DFT results

RPBE//r2SCAN+rVV10 gives the reaction SiHCl* → Si* + HCl(g) (elimination from an adsorbed fragment; the group's Cl leaves with one of its own H atoms) bridging neighbouring atoms of two dimers in one row (Si and Si) on H/Si(001)-(2×1), H-covered everywhere but the reaction site (2.36 nm² supercell) (remark: not checked against measurements; the reference surface relaxed to a lower form) a barrier height of 2.27 eV and an E_a,rev (from adsorbed products) of 0.43 eV.
ωB97M-V//r2SCAN+rVV10 gives the etch step (*O)Si(OH)3 + H2O(g) → *OH + Si(OH)4(g) (H2O breaking the last Si-O back bond, with a neighbouring group of the surface as the proton's relay; once the site has reacted with 1 H2O) on OH-covered amorphous SiO₂ (4.1 nm⁻²) (four-coordinate silicon site, initial bond distances to oxygen 1.61, 1.62, 1.63 and 1.64 Å, 1.45 nm² cell) (remark: r2SCAN+rVV10 missed its lab check on barriers; one patch of a glass that a learned potential made; one site of one small amorphous model; the surface is metastable, as it has a lower form) an activation energy from the adsorbed state of 1.35 eV, an E_TS − E_separated reactants of 0.76 eV, a reverse activation barrier relative to the adsorbed products of 1.24 eV and an effective activation energy E_a,eff (largest uphill climb from any state to a later one, desorption included) of 1.37 eV.